Calculations on Rh₇V in Fm3̄m, #225 with DFT-PBEsol yield a near-Fermi-level density of states (DOS, window half-width ≈ 0.2 eV) of 0.947 states/eV per atom.